[r2SCAN+rVV10] a bilayer of PtSSe (S-Pt-Se from the bottom) on ZrS2 in AbC AcB stacking, sites lettered from the bottom, anions in capitals, strained to a common lattice (remark: not checked against measurements): interlayer spacing between the facing atomic planes = 2.984 Å, electrostatic potential step (vacuum above minus below) = 684.4 mV, interlayer shear mode of rigid layers = 17.6 cm-1, interlayer breathing mode of rigid layers = 35.0 cm-1, electron transfer from the lower layer to the upper = 1.22 ×10¹² cm⁻²